DFT results

We ran PBEsol on the point defect P_As in LiAsSe2 (C2/m, #12) (1/8 substitution) and found that its substitution energy E_sub is 0.19 eV.